- Sn2Ge4TeSe5 (space group P1): SevenNet-l3i5 (machine-learned potential) formation enthalpy -0.27 eV atom⁻¹